Q: What does HSE06 hybrid DFT give for trigonal ZnAsSe (P-3m1)?
A: The volume is 27.8 Å³ per atom.

Q: What does HSE06 hybrid DFT give for tetragonal HfW₂VC₄ (I4/mmm) (remark: doubtful: it includes the strain energy of another functional's geometry)?
A: The energy of formation is -0.23 eV per atom.

Q: What does r2SCAN meta-GGA give for triclinic CaZrGeO₅ (P-1)?
A: The computed band gap is 4.53 eV.

Q: What does PET-OMAD-S (machine-learned potential) give for orthorhombic CaMg₂Te₃ (Cmcm)?
A: The elastic Debye temperature is 163.3 K.

Task: estimate the r2SCAN meta-GGA result for orthorhombic Cr₂Mn (Cmcm) ((010) biaxial strain, ε = -1.6%).
Answer: lowest optical phonon at the zone centre (negative if imaginary) 151.7 cm⁻¹

Task: estimate the DFT (PBEsol) result for tetragonal Ba₂ScAgO₄ (P4/mmm).
Answer: hole mass (harmonic mean over directions) 0.868 m_e, shear modulus (Hill average) 35.22 GPa, Young's modulus (Hill average) 93.73 GPa, elastic constant C11 173.9 GPa and elastic constant C12 50.79 GPa

Q: What does SCAN+rVV10 give for orthorhombic Hf₃PbO₈ (Immm)?
A: The volume is 12.7 Å³ per atom.

Q: What does DFT (PBEsol) give for GaAl2P3 (Imm2)?
A: The volume is 20.4 Å³ per atom.

Task: estimate the HSE06 hybrid DFT result for MgSbO2F (P21/m) (-2% uniaxial strain along [001]).
Answer: computed smallest direct gap 4.880 eV

Q: What does HSE06 hybrid DFT give for trigonal Ge₂Bi₂Te₅?
A: The computed band gap is 1.01 eV.

Q: What does DFT (PBEsol) give for triclinic ZnCd₂Al₂Se₆ (P1)?
A: The bulk modulus is 38 GPa.

Task: estimate the DFT (PBEsol) result for rhombohedral FeRhF₆ (R-3) (remark: without LO-TO splitting).
Answer: top optical phonon 557 cm⁻¹

Q: What does HSE06 hybrid DFT give for cubic LuNbO₄ (F-43m)?
A: The energy of formation is -3.07 eV per atom.

Q: What does HSE06 hybrid DFT give for SrMnCuP2 (I-4m2) (remark: not the ground state; doubtful)?
A: The energy of formation is -0.74 eV per atom.

Task: estimate the DFT-LDA result for AlGaTe3 (Cc) (+1% biaxial strain in the (100) plane).
Answer: volume 30.3 Å³ per atom

Task: estimate the PET-OMat-S (machine-learned potential) result for rhombohedral Ba₂GaAl (R3m) ((0001) biaxial strain, ε = +4.5%).
Answer: volume 43.9 Å³ per atom